DFT results

formula & space group & theory & remark & formation enthalpy [eV per atom] \\
\hline
ordered Ga0.5Al0.5Sb & R3m, no. 160 & rSCAN & doubtful: it includes the strain energy of another functional's geometry & -0.26 \\